Computed values

According to rev-vdW-DF2, the reaction Al(CH3)* + H* → Al* + CH4* on Mo(321) (remark: this method missed its lab check; a lower path, on which other bonds change too, may exist) has an activation energy relative to the separately adsorbed reactants of 1.84 eV. According to RPBE//rev-vdW-DF2, the elementary step CH₂CH* + O* → C₂H₂* + OH* on Ru(10-15) has an activation energy relative to the separately adsorbed reactants of 1.41 eV. According to r2SCAN+rVV10//rev-vdW-DF2, the step SiH₄* + F* → SiH₃* + HF* on NbSi₂(10-12) with Si termination (remark: the same calculation in rev-vdW-DF2 missed its lab check) has an activation energy relative to the separately adsorbed reactants of 1.75 eV. At the rev-vdW-DF2 level, the surface reaction Al(CH₃)₂(ads) + RhCl(CO)₂(ads) → Al(CH₃)₂Cl(ads) + Rh(CO)₂(ads) on Rh(211) (remark: this method missed its lab check; the barrier may be far too high, as the path may not begin at the reactant's lowest pose; only an estimate, as no saddle converged; further bonds break past the saddle) shows an activation energy relative to the separately adsorbed reactants of 1.48 eV. At the r2SCAN+rVV10//rev-vdW-DF2 level, the reaction Ti(Cp)* + H* → Ti* + CpH* on Al-terminated γ-TiAl(110) (remark: the same calculation in rev-vdW-DF2 missed its lab check; the energy of spin polarization is rev-vdW-DF2's; only an estimate, as no saddle converged; the slab's lower magnetic state isn't used) shows an activation energy relative to the separately adsorbed reactants of 3.21 eV. According to r2SCAN+rVV10//rev-vdW-DF2, RhCl(CO)₂* + H* -> Rh(CO)₂* + HCl* on Al/Rh-terminated RhAl (110) (remark: the same calculation in rev-vdW-DF2 missed its lab check; only an estimate, as no saddle converged) has an activation energy relative to the separately adsorbed reactants of 1.88 eV. At the optB88-vdW//rev-vdW-DF2 level, the step NH₃* + I* → NH₂* + HI* on Al₃Ta(110) with Al termination (remark: the same calculation in rev-vdW-DF2 missed its lab check; a lower minimum lies just before the saddle) shows an activation energy relative to the separately adsorbed reactants of 1.41 eV. At the r2SCAN+rVV10//rev-vdW-DF2 level, the elementary step CCHCHCO* + O* → CCCHCO* + OH* on W(110) (remark: the same calculation in rev-vdW-DF2 missed its lab check; the barrier may be too low, as DFT didn't follow the whole path) shows an activation energy relative to the separately adsorbed reactants of 2.29 eV. At the RPBE//rev-vdW-DF2 level, the reaction PtF6* + H* → PtF5* + HF* on Si-terminated PtSi(011) (axes b < a < c) (remark: the path may rise further; only an estimate, as no saddle converged; further bonds break past the saddle) shows an activation energy relative to the separately adsorbed reactants of 1.14 eV. At the RPBE//rev-vdW-DF2 level, CoCl₂* + H* -> CoCl* + HCl* on Co/Si-terminated CoSi (100) shows an activation energy relative to the separately adsorbed reactants of 1.41 eV. According to optB88-vdW//rev-vdW-DF2, the elementary step IrF₆* + H* → IrF₅* + HF* on Ir(211) (remark: the same calculation in rev-vdW-DF2 missed its lab check; only an estimate, as no saddle converged) has an activation energy relative to the separately adsorbed reactants of 1.09 eV. At the optB88-vdW//rev-vdW-DF2 level, the reaction CoCl₂* + SiCl₃* → CoCl* + SiCl₄* on the Si-terminated CoSi₂(111) surface (remark: the same calculation in rev-vdW-DF2 missed its lab check; further bonds break past the saddle) shows an activation energy relative to the separately adsorbed reactants of 1.05 eV. At the RPBE//rev-vdW-DF2 level, the reaction H2O* + O* → 2 OH* on Ni-terminated δ-Ni2Si(100) (axes b < a < c) shows an activation energy relative to the separately adsorbed reactants of 0.56 eV. According to optB88-vdW//rev-vdW-DF2, the reaction Si3H8* + Cl* → SiH3SiH2SiH2* + HCl* on Si-terminated C54-TiSi2(111) (remark: the same calculation in rev-vdW-DF2 missed its lab check) has an activation energy relative to the separately adsorbed reactants of 1.21 eV. At the RPBE//rev-vdW-DF2 level, the reaction SiCH3* + H* → CH4* + Si* on Si-terminated TiSi(210) (axes b < c < a) (remark: a lower path, on which other bonds change too, may exist) shows an activation energy relative to the separately adsorbed reactants of 1.81 eV. At the r2SCAN+rVV10//rev-vdW-DF2 level, the reaction TiCpCl3* + AlCl2* → TiCpCl2* + AlCl3* on Al-terminated Al3Ti(110) (remark: the same calculation in rev-vdW-DF2 missed its lab check; may include the slab's own magnetism; the path may rise further; only an estimate, as no saddle converged) shows an activation energy relative to the separately adsorbed reactants of 0.09 eV.